[LAK with a full core hole on r2SCAN geometries] amorphous InGaZnO4 of low density (5.24 g/cm³), O atom (of a hydroxyl; neighbours Ga at 1.96 Å (which has 4 O), Zn at 2.04 Å (5 O), In at 2.52 Å (6 O); H at 0.984 Å; 0.98 Å from the defect) at interstitial H (charge +1; as a hydroxyl; nearest metals Ga at 2.4 Å, Zn at 2.5 Å, In at 2.9 Å, Zn at 2.9 Å and Zn at 3.0 Å), 1 eV broadening, energy scale calibrated to ZnO's measured peak (remark: not checked against measurements; a learned potential made the glass; includes a lasting rearrangement of the glass): peak photoabsorption cross section in the single-peaked O K-edge spectrum = 1.67 Mb